{"compound": "niccolite (nickel arsenide)", "system": "(112̄2) face, no spin", "method": "DFT (PBEsol)", "surface energy γ [J m⁻²]": 1.03}
{"compound": "(1 0 0) CrSn₆Ge₆Te₁₃ surface", "space_group": "P1, No. 1", "method": "DFT (r2SCAN)", "remark": "perhaps lowered by a distortion", "surface energy γ [J m⁻²]": 0.23}
{"compound": "(1 0 0) Ba₂InBi₂F surface", "space_group": "P2₁2₁2₁, No. 19", "method": "r2SCAN+rVV10", "surface energy γ [J m⁻²]": 0.63}
{"compound": "scandium molybdate (Sc₂Mo₃O₁₂)", "space_group": "P4̄2₁m, No. 113", "system": "(1 0 1) face", "method": "DFT (r2SCAN)", "surface energy γ [J m⁻²]": 0.43}
{"compound": "(1 1 1) OsInGa surface", "space_group": "Fdd2, No. 43", "method": "r2SCAN+rVV10", "remark": "may be polar", "surface energy γ [J m⁻²]": 1.50}
{"compound": "Sc2TiC2", "space_group": "P-3m1", "system": "(0001) surface", "method": "DFT (r2SCAN)", "surface energy γ [J m⁻²]": 1.12}
{"compound": "(213̄1) Pb₄PtIr₃O₁₄ surface", "space_group": "R3̄m, No. 166", "method": "DFT (r2SCAN)", "surface energy γ [J m⁻²]": 1.14}
{"compound": "BaAcSiO3N", "space_group": "Pnma", "system": "(101) surface", "method": "DFT (r2SCAN)", "surface energy γ [J m⁻²]": 0.99}